Computed values

NbW2ReSe8 (space group Imm2)
functional: N12-SX
calculated widest gap near the Fermi level: 1.186 eV
calculated gap between filled and empty levels: 1.186 eV